HSE06 hybrid DFT predicts that ZrTiGe<sub>2</sub>Te<sub>2</sub> [P4mm] has a computed band gap of 0.00 eV.

HSE03 predicts that KNa<sub>2</sub>Sb [Fm-3m] has a computed band gap of 1.37 eV. As measured, it has a band gap of 1.0 eV.